First-principles data

[RS-DDH] CdPb3S5Sn (R3m), +1% axial strain along [0001] at fixed cross-section: theoretical bandgap = 0.66 eV
[HSE06] ordered Cd0.25Zn0.75Te (R3m): theoretical bandgap = 1.82 eV
[HSE06] Hf4NO (Cmmm): theoretical bandgap = 0.00 eV
[r²SCAN+D3(BJ)] TaW5Li4 (Cmmm): theoretical bandgap = 0.00 eV
[HSE06+D3(BJ)] S5SeSn3 (P3m1): theoretical bandgap = 1.61 eV
[HSEsol+SOC] Pb3C2Ge (Imm2): theoretical bandgap = 0.00 eV
[HSE06] CdPd (P4/mmm): theoretical bandgap = 0.00 eV
[AM05] WC-type TeZr: theoretical bandgap = 0.00 eV
[PBEsol] Al3Cu3Rh2 (P-62m): theoretical bandgap = 0.00 eV
[DD-r²SCANH] Mg2HgZn2Te5 (R3m), +6.75% shear strain between [0001] and [11-20]: theoretical bandgap = 1.71 eV
[HSE06] CTiV (P3m1), 1 + 1 superlattice: theoretical bandgap = 0.00 eV
[HSE06] Au2CdS3SeSn (Cm): theoretical bandgap = 0.99 eV
[HSE12s] CCa2La4NSn2 (I4/mmm): theoretical bandgap = 0.00 eV
[r2SCAN] GaInPSb (Pmm2), in the InGaAsSb lattice: theoretical bandgap = 0.00 eV
[HSE12s] B3 BeTe, -1.2% (110) biaxial strain: theoretical bandgap = 2.50 eV [lab value: unstrained BeTe (zinc blende, F-43m): band gap = 2.8 eV (300 K, indirect, optical reflection)]
[HSE06] CrNb3V2 (Cmmm), +2.4% (001) biaxial strain: theoretical bandgap = 0.00 eV